DFT results

compound; system; theory; remark; result
amorphous Ga-Zn oxide (Ga:Zn = 5:1); "Ga atom (neighbours O at 1.83, 1.90, 2.06 and 2.10 Å; nearest metal Ga at 2.76 Å; 1.48 Å from the defect) with the most spin in its sphere at an O vacancy (charge +1; the missing O was bonded to 3 Ga; nearest metals Ga at 1.5 Å, Ga at 1.9 Å, Ga at 2.2 Å, Ga at 3.2 Å and Ga at 3.6 Å)"; LAK on r²SCAN geometries; "not checked against measurements; a learned potential made the glass; the isotropic part lacks core polarization; this form is never the stable one in HSE06"; "A_iso(⁶⁹Ga) 1504 MHz; principal ⁶⁹Ga hyperfine coupling constant of smallest magnitude 1451 MHz; intermediate-magnitude principal value of the ⁶⁹Ga hyperfine tensor 1455 MHz; ⁶⁹Ga HFC tensor principal value of greatest magnitude 1605 MHz"
low-density amorphous structure of InGaZnO4 at 4.75 grams per cubic centimetre; O atom (bonded to 1 In, 2 Ga and 1 Zn at 1.88 to 2.23 Å), pristine structure from quench run 4; r²SCAN with semicore states; "such values missed their lab check; a learned potential made the glass"; ¹⁷O QCC (C_Q) 3.93 MHz